Simulation summary

monoclinic NaH₃Se₂O₆(001) slab [No. 14], O-terminated, with HSe beneath / r2SCAN meta-GGA / calculated gap at face 4.41 eV
monoclinic Ge₄Te₃S(001) slab [No. 13], Ge-terminated, with Ge and Te₃S beneath / r²SCAN+rVV10 / calculated gap at face 0.40 eV